According to PET-OMat-S (machine-learned potential), Ta2Mo3Ni [R-3m] has an elastic modulus C<sub>44</sub> of 62.33 GPa, a Γ-point frequency of the computational cell's topmost phonon branch of 336.4 1/cm, a ν<sub>H</sub> of 0.360, a polycrystalline longitudinal sound velocity of 4.967 km/s, a transverse acoustic velocity v<sub>T</sub> in polycrystalline form of 2.321 km/s and an elastic Debye temperature θ<sub>D</sub> of 308.5 K.
According to r²SCAN, orthorhombic Sr<sub>3</sub>PdAs<sub>4</sub> [Immm] (+1.2% biaxial strain in the (001) plane) has a density of states within about 0.2 eV of the Fermi energy of 0.226 states/eV per atom, a total energy per atom referenced to zero strain of 2.283 meV atom⁻¹ and a mean in-plane stress σ<sub>∥</sub> (positive = tensile) of 1.111 GPa.
At the r²SCAN level, hexagonal BaPdO<sub>3</sub> [P6<sub>3</sub>mc] shows a minimum optical phonon frequency ω<sub>min</sub> at the Γ point (imaginary modes negative) of 74.33 1/cm, a relative permittivity ε<sub>r</sub> (electronic contribution, averaged over directions) of 5.292, a static refractive index n(0) averaged over directions of 2.300 and an optical birefringence (extraordinary minus ordinary) of 0.675.
According to LDA (VWN), Nb6WAl [Cmmm] has a density of states within about 0.2 eV of the Fermi energy of 0.794 states/eV per atom.